First-principles data

compound	space group	system	functional	remark	result
breaking of the Si-N bond by H₂F₃⁻(aq) in SiN_x modeled as the cluster Si(NHSiH₃)(OH)₂-NHSiH₃	-	3 further explicit waters, etchant at 1 mol/L, associative path	B3LYP-D4/C-PCM	this method missed its lab check; ωB97M-V's Si-N barriers are far below those from measured etch rates	ΔG(lower → upper point) at T = 25 °C using the barrier-determining pair from ωB97M-V 53.1 kJ/mol
amorphous Al2O3 on amorphous In3GaZn2O8	-	added N atom (bonded to 1 O at 1.47 Å and 3 In at 2.17 to 2.19 Å; 7.0 Å into the amorphous In3GaZn2O8 from the interface) at an O vacancy with added N (charge +1; 7.0 Å into the amorphous In3GaZn2O8 from the interface) in a stack	r²SCAN ΔSCF on HSE06 geometries	atoms' shifts narrowly missed their lab check; one small model of the interface; includes a wider rearrangement of the stack	N 1s BE vs. amorphous In₃GaZn₂O₈ VBM (calibrated to one measured line) 396.45 eV
TiAl	No. 123	L10 structure, in tension along [101], other stresses relaxed	RPBE	not checked against measurements	engineering tensile strain at peak stress 13.6 %
interstitial O near the interface of amorphous HfO2 on amorphous Al2O3	-	5.1 Å into the amorphous Al2O3 from interface 2, bonded to 2 O at charge +2, bonded to 3 Al at charge -2, Fermi level at the VBM of amorphous HfO2, against O2 molecules	HISS	one site in one model; the defect moves or rebonds away from this site; not checked against measurements	formation energy (q = 0) 1.07 eV; formation energy (q = -1) 3.66 eV
Ti₂AlC	No. 194	substitutional Ca on the Ti site (Ca_Ti)	r2SCAN meta-GGA	not checked against measurements	defect formation energy of dissolved Ca, chemical potentials fixed by bulk Ca and bulk Ti 3.20 eV
clean diamond(001)-2×1	-	neutral S atom on C's site, 1.01 nm² cell	rev-vdW-DF2//r²SCAN+rVV10	r2SCAN+rVV10 missed its lab check; a carrier lies partly on the slab's underside; its electronic state is in doubt; the reference's carrier lies at the surface, so it depends on that one's depth	segregation energy to the first (top) atomic layer from the 9th (negative = energetically favored) -9.90 eV; segregation energy from layer 9 to layer 3 (between dimer rows), negative if favorable -3.57 eV; energy change on moving the atom from the ninth to the third layer, beneath a dimer row -3.49 eV; segregation energy from the ninth to the fourth atomic layer (between the dimer rows), negative if favourable -2.64 eV; energy change on moving the atom from the ninth to the fourth layer, beneath a dimer row -1.59 eV; segregation energy to the 6th atomic layer from the 9th (negative = energetically favored) -0.70 eV
gaseous Rh(MeCp)(C2H4)	-	name: (ethylene)(methylcyclopentadienyl)rhodium	binary-encounter-Bethe (BEB) theory on G0W0 levels//ωB97X-D3(BJ)	not checked against measurements	σ_max (total electron-impact ionization) 29.1 Å²; incident electron energy at maximum ionization cross section 70 eV
WC	P-6m2	Ca on W's site	r2SCAN meta-GGA	not checked against measurements; may not be converged with the cell's size	defect formation energy of dissolved Ca, chemical potentials fixed by bulk Ca and bulk W 5.85 eV
shorted capacitor of polar (Pca21) ZrO2 (001) on Ti-ended TiN(111) and under Mo(110)	-	8 cation planes thick, rock-salt TiN and bcc Mo strained to fit the film, abrupt single-domain model, polarization counted from cubic fluorite, polarized toward the top interface, at the interface that the polarization points toward	r²SCAN+rVV10	not checked against measurements	distance between the film's outermost cation plane and the first electrode plane 2.55 Å; vertical buckling in the electrode's terminating layer at the interface 0.36 Å; electrode Bader charge (half nearest the interface) 0.28 e/nm²; mean QTAIM charge of the outermost O atoms in the film -1.27 e; maximum O–cation rumpling at the film's termination (positive for O outward) 1.13 Å
oxygen vacancy in amorphous Al–Sn–Zn–O (Al:Sn:Zn = 1:2:4)	-	mean over 3 sites with 1 Sn + 3 Zn around the O site	HSE06 hybrid DFT	a learned potential made the glass; probably too shallow; leaves out levels buried in the valence band	filled KS defect level referenced to the conduction-band minimum, charge 0 -1.41 eV
amorphous indium zinc oxide with an atomic In:Zn ratio of 5:1	-	In atom (bonded to 5 O and 1 H; to 6 O without the defect; 2.27 Å from the defect) at interstitial H (charge -1; as H on metal; nearest metals In at 1.8 Å, In at 2.3 Å, In at 2.4 Å, In at 3.6 Å and In at 3.7 Å)	HSE06 on r²SCAN geometries	such values missed their lab check, which had only other elements; a learned potential made the glass; usually not the lowest form at this charge; includes a lasting rearrangement of the glass; the sign means little, as η is near 1	quadrupole coupling constant C_Q of ¹¹⁵In 162 MHz
P_Si point defect near the Si₄O₅N₂/Si(001) interface	-	1.6 Å into the amorphous Si4O5N2 from interface 2, at a site bonded to 1 N + 3 O, Fermi level at the VBM of Si, against black P and Si	r2SCAN meta-GGA	one site in one model; includes a wider rearrangement of the stack; not checked against measurements	formation energy (q = 0) 3.74 eV; formation energy (q = -1) 4.82 eV